DFT results

| crystal | space group | case | method | remark | maximum zone-center phonon frequency (no LO-TO splitting) [cm-1] |
|---|---|---|---|---|---|
| Ca$_{4}$Bi$_{6}$O$_{13}$ | Amm2 | at 20 gigapascals | MACE-MPA-0+D3(BJ) (machine-learned potential) | without LO-TO splitting | 790 |
| WC-type NbN | P-6m2 | +2.4% shear strain between [11-20] and [0001] | PBEsol | without LO-TO splitting | 566 |
| Mg$_{2}$GaBiO$_{6}$ | R3 | - | r²SCAN | without LO-TO splitting | 641 |
| PtZrSe$_{3}$Te | P3m1 | - | r²SCAN+rVV10 | without LO-TO splitting | 253 |
| ordered AlP$_{0.75}$As$_{0.25}$ | P-4m2 | under biaxial strain of +1% in the (001) plane | GFN1-xTB (tight binding) | without LO-TO splitting | 412 |
| KGdTe$_{2}$ | R-3m | - | HSE06 | without LO-TO splitting | 149 |
| TiPt$_{6}$Pd | P4/mmm | - | EAM (force field) | without LO-TO splitting | 249 |
| Sn$_{2}$BiSbSe$_{5}$ | R3m | - | r²SCAN+rVV10 | without LO-TO splitting | 199 |
| NiPt | Pm-3m | on the lattice of NiAl | PBEsol | without LO-TO splitting | 265 |
| Ni$_{3}$Sn | P6$_{3}$/mmc | - | BEEF-vdW | without LO-TO splitting | 255 |
| Cd$_{5}$Cu | P4/mmm | - | r²SCAN | without LO-TO splitting | 150 |
| LaBi$_{2}$O$_{4}$Br | P4/mmm | +1.6% axial strain in the [100] direction | PBEsol | without LO-TO splitting | 495 |